Computed values

amorphous SiO2 with Si-bound CH3 groups at an areal density of 4.1 nm⁻², reaction MoCl5 → MoCl4(CH3)* + Cl* (in which the surface's Si-C bond parts, with what it took from the surface in brackets), 1.45 nm² surface unit cell by HSE06-D3(BJ)//r²SCAN+rVV10 with a ωB97M-V cluster correction (remark: r2SCAN+rVV10 missed its lab check on barriers; may include the release of crowding strain; one patch of a glass that a learned potential made; the slab may have a lower form) => transition-state energy referenced to the reactants at infinite separation 1.37 eV
amorphous Al2O3 with 7.2 OH per nm², reaction Mo(cht)(CO)3 → Mo(cht)(CO)2* + CO (Mo(cht)(CO)3 = tricarbonyl(cycloheptatriene)molybdenum) at a full inhibitor layer of acetylacetone (enol) (bound by Hacac + OH* → C5H7O2* + H2O; 3.6 per nm²), 1.11 nm² cell by ωB97M-V//r²SCAN+rVV10 (remark: not checked against measurements; a surface atom is drawn up, over an unknown barrier; an unconfirmed saddle; one patch of a glass that a learned potential made; the slab has a lower form) => transition-state energy referenced to the reactants at infinite separation 1.73 eV, barrier height measured from the adsorbed state 2.50 eV, transition-state energy difference between the inhibited and uninhibited surfaces (inhibited − uninhibited, each at its best site) 1.55 eV
bare Mo(110) surface, reaction HfCl4 → HfCl3* + Cl* at a full inhibitor layer of ethanol (bound by EtOH → C2H5O* + ½ H2; 5.9 per nm²), less one molecule per cell,, 1.54 nm² surface unit cell by rev-vdW-DF2//r²SCAN+rVV10 (remark: not checked against measurements; from a constrained structure, not a true saddle; the inhibitors move aside, over an unknown barrier; the reference layer relaxed to a lower form; the top may be a constrained point on the way into the layer) => transition-state energy referenced to the reactants at infinite separation 0.35 eV, transition-state energy difference between the inhibited and uninhibited surfaces (inhibited − uninhibited, each at its best site) 3.19 eV
bare Ru(0001) surface, reaction Ru(C6H6)(chd) → C12H13Ru* + H* (by C-H scission; Ru(C6H6)(chd) = (benzene)(1,3-cyclohexadiene)ruthenium) at a full inhibitor layer of aniline (bound by aniline → C6H6N* + ½ H2; 1.9 per nm²), 1.57 nm² surface unit cell by r²SCAN+rVV10 (remark: not checked against measurements; a spectator ligand has slipped on or left its metal; an unconfirmed saddle; the top may be a constrained point on the way into the layer) => transition-state energy referenced to the reactants at infinite separation 0.07 eV, barrier height measured from the adsorbed state 1.14 eV, transition-state energy difference between the inhibited and uninhibited surfaces (inhibited − uninhibited, each at its best site) 3.19 eV